Task: estimate the DFT-PBEsol result for the (010) surface of MoAs2 [C2/m] (6.6 Å film).
Answer: specific surface energy 1.63 J m-2